Simulation summary

With revPBE, we obtain for the (100) surface of HfZrSi2 (P21/m) (10.6 Å film) an electron work function of 3.5 eV.

With PBE+D3(BJ), we obtain for an atomically thin sheet of TaGaTe<sub>4</sub> (P2/m, no. 10) (2L) an electron work function of 4.8 eV.

With DFT (r2SCAN), we obtain for the (0 0 1) surface plane of bcc Fe (Im-3m, no. 229) (9.9-Å-thick slab) an electron work function of 3.7 eV. Measurements on it find a work function of 4.4 eV ((001) face, approximate value).

Calculations on the (1 0 0) surface plane of IrTiO<sub>4</sub> (Cmmm, no. 65) (12.8-Å-thick slab) with DFT-PBEsol yield an electron work function of 5.9 eV.

Calculations on the (100) surface of MnFeNi2 (I-4m2) (3.5 Å film) with DFT (LDA) (remark: not the ground state) yield an electron work function of 4.6 eV.

Calculations on the (1 1 0) surface plane of NbP (I4<sub>1</sub>md, no. 109) (4.7-Å-thick slab) with DFT-PBE yield an electron work function of 4.6 eV.

With PBE+D3(BJ), we obtain for a sheet of HfZrSe2Te2 (Pm) (1 layer) (remark: doubtful) an electron work function of 4.8 eV.